Calculated properties

CsEuSi4 [Pmmm], Al substituting for Si (8-fold site), 1 in 16 by MACE-MPA-0 (machine-learned potential) → ΔE_sub 0.4 eV
Sc2InN3 [I4/mmm, tetragonal], O at the N position (next to 4 In and 2 Sc), sublattice concentration 1/15 by DFT (PBE) (remark: doubtful) → ΔE_sub -2.5 eV
Ge3N4 (germanium nitride) [I-43d, cubic], C at the N position, sublattice concentration 1/16 by PBE+D3(BJ) → ΔE_sub 2.3 eV
ordered Cd0.5Hg0.5I2 [P-4m2, tetragonal], Te at the I position (next to 2 Cd), sublattice concentration 1/16 by PET-OMat-S+D3(BJ) (machine-learned potential) → ΔE_sub 1.8 eV
IrAl3 [Pm-3m, cubic], Mn at the Ir position, sublattice concentration 1/8 by DFT (PBEsol) → ΔE_sub 1.7 eV
Cs2ReCl6 [Fm-3m], W substituting for Re, 1 in 4 by PET-OMat-S (machine-learned potential) → ΔE_sub -0.7 eV
GeSi5C5Sn [P3m1, trigonal], Bi at the Si position (site 1 of 5), sublattice concentration 1/20 by r2SCAN+rVV10 (remark: doubtful: it includes the strain energy of another functional's geometry) → ΔE_sub 5.2 eV
Y2Ni2SiTe [R3m], Hf substituting for Y (site 1 of 2), 1 in 8 by DFT (PBEsol) (remark: doubtful: it includes the strain energy of another functional's geometry) → ΔE_sub 0.6 eV